Simulation summary

(001) CsSeH surface (P2_1/m, no. 11) by HSE06, as a correction to r²SCAN -> HSE06 electron affinity 1.32 eV, ionisation energy (IE) of the most stable crystal face calculated with HSE06 4.98 eV